the dipolar dissociation (DD) channel e⁻ + MgFCl → Cl⁻ + [MgF]⁺ + e⁻ (gas phase) was studied in B2GP-PLYP-D3(BJ)//ωB97X-D3(BJ) (remark: not checked against measurements), where its 0 K thermochemical threshold energy equals 9.04 eV.
Within r²SCAN, an In atom (bonded to 7 O; 3.68 Å from the defect) at interstitial H (charge -1; as H on metal; nearest metals Zn at 1.8 Å, Zn at 2.0 Å, Ga at 2.0 Å, Ga at 2.8 Å and Zn at 3.1 Å) in melt-quenched amorphous InGaZnO4 (quench rate 3 K/ps) (remark: such values missed their lab check, which had only other elements; a learned potential made the glass; usually not the lowest form at this charge) is found to have a ¹¹⁵In C_Q of 154 MHz and an electric field gradient asymmetry parameter of 0.84.
Nb on Ir's site at the antiphase boundary on (110) in IrAl (space group Pm-3m) (with a shift of 1/2[1-11], after sliding sideways from the ideal structure) was studied in r²SCAN, where its μ(Nb) far from the fault equals 1.45 Bohr magnetons.
Within LDA on r2SCAN+rVV10 geometries, a substrate-free Hf0.5Zr0.5O2 film with a thickness of 8 cation layers, cut parallel to the (101) plane of the polar Pca21 crystal (polar axis: c, ordering: alternate Hf and Zr planes, cell area: 37 Å², adsorbed per face: 3 H2O/cell, positive-to-negative face transfer: 1 H⁺/cell) (remark: not checked against measurements; some molecules are loosely bound and turn easily; sensitive to the arrangement of H) is found to have a vacuum level difference between the polar faces (positive minus negative) of -0.47 eV.
an isolated pair of neutral S and K atoms (lowest electronic state found, relative to the separate atoms) was studied in scalar-relativistic ωB97M-V (remark: not checked against measurements), where its potential energy of interaction with the atoms 1.6 Å apart equals 7.239 eV, its potential energy of interaction with the atoms 1.8 Å apart equals 2.408 eV, its potential energy of interaction with the atoms 2 Å apart equals -0.287 eV and its potential energy of interaction with the atoms 2.2 Å apart equals -1.702 eV.
Within scalar-relativistic r2SCAN, a neutral K atom interacting with a neutral Cu atom in vacuum (most stable electronic state found, plus sign indicates excess positive charge on the Cu side) is found to have a dipole moment function μ(R) at R = 0.5 Å of -5.24 D, a dipole moment function μ(R) at R = 0.6 Å of -1.49 D, a dipole moment function μ(R) at R = 0.7 Å of -0.79 D, a dipole moment function μ(R) at R = 0.8 Å of -2.13 D, a dipole moment function μ(R) at R = 0.9 Å of -3.11 D and a dipole moment function μ(R) at R = 1 Å of -3.94 D.
Within RPBE ΔSCF on r2SCAN+rVV10 geometries, a C atom (in C2H5Zn; bonded to 3 H and C) of the adsorbed product of the step ZnEt2 → ZnEt* + Et* on bare Ru(0001) (coverage 0.99 per nm²) (remark: not checked against measurements; the product may have lower forms; a charge-transfer final state, so the main line may lie higher) is found to have a C 1s XPS chemical shift from C bound to 3 H and one C in gas-phase Zn(C2H5)2, with the work function of the surface before adsorption added of -1.26 eV.
the carbon-depositing step CCHNCC* → CCHNC* + C* on the (111) face of nickel was studied in harmonic transition-state theory on rev-vdW-DF2 (remark: this method missed its lab check on barriers), where its log10 kf(200 °C) in s⁻¹ equals -0.9, its log10 kf(300 °C) in s⁻¹ equals 1.5, its log10 kf(400 °C) in s⁻¹ equals 3.2 and its 300 °C reverse rate constant per site at unit coverages, log10(k/s⁻¹) equals 4.4.